Simulation summary

The (010) surface of GeSiN2O (Cc) (5.6 Å film) was studied in MS1, where its valence band maximum below the vacuum level equals 6.45 eV.
Within PBEsol, Ta substituting for Zr (7-fold site) in Zr5Ge4 (P63/mcm) (1 in 20) is found to have a ΔE_sub of 1.12 eV.
Vac_Ba^0 (14-fold site) in Ba4Ni (Fdd2) (30-atom simulation cell, Ni-rich chemical potentials) was studied in HSE06 (remark: doubtful: it includes the strain energy of another functional's geometry), where its defect formation enthalpy ΔH_f equals 1.72 eV.
Within r2SCAN+D3(BJ), Se_i^0 in SbSe (C2/m) (36-atom simulation cell, Sb-rich chemical potentials) is found to have a defect formation enthalpy ΔH_f of 0.84 eV.
β-iron(II) sulphate was studied in PBEsol0, where its calculated largest gap near E_F equals 4.632 eV, its calculated gap between the highest occupied and lowest unoccupied levels equals 4.632 eV and its maximum spin magnetic moment on a single atom equals 3.565 Bohr magnetons. In the lab, FeSO4 (CrVO4 type, Cmcm) shows an ordered moment of 4.1 μB (for Fe).
Pt_Ge^0 (site 1 of 2) in platinum digermanide (P-1) (36-atom supercell) was studied in EV93, where its DOS near E_F (about ±0.4 eV) equals 0.393 states/eV per atom.
A (010) film of CdGeN2 (about 14 Å thick (on the ordered crystal's own axes)) was studied in PBEsol, where its valence band maximum below the vacuum level equals 5.87 eV.
Vac_Ag^0 (5-fold site) in Sr2Ag3InGa4 (P-4m2) (30-atom supercell) was studied in r2SCAN, where its DOS near E_F (about ±0.4 eV) equals 0.456 states/eV per atom.
Within BEEF-vdW, a Sc5Cu4Al(101) slab (P4/mmm) (12.6 Å slab) is found to have an E_vac − E_F of 3.75 eV.
Within PET-MAD-S 1.6 (machine-learned potential), Br substituting for S in HfTaSSe3 (P3m1) (1 in 4) (remark: doubtful: it includes the strain energy of another functional's geometry) is found to have a ΔE_sub of -0.52 eV.
Within r2SCAN, a Zr2PdAl2(100) slab (P4/mbm) (19.4 Å slab) is found to have an E_vac − E_F of 3.47 eV.
Within HISS, Mg3ZrCu4 (R-3m) is found to have a DOS near E_F (about ±0.2 eV) of 0.331 states/eV per atom.